compound  space group  case  functional  density of states within about 0.4 eV of the Fermi energy [states/eV per atom]
Hf4Co7Ge6  Im-3m  V substituting for Co (6-fold site), 1 in 14  PBEsol  0.517